{"formula": "NiCuAl", "sg": "No. 63", "xc": "r2SCAN", "r.m.s. velocity on the Fermi surface [10⁵ m/s]": 7.85, "ħω_p,a [eV]": 7.19, "plasma energy along the b direction [eV]": 4.97, "ω_p (E ∥ c) [eV]": 5.74}
{"formula": "MoCo", "sg": "No. 166", "xc": "r2SCAN", "calculated band gap E_g [eV]": 0.00}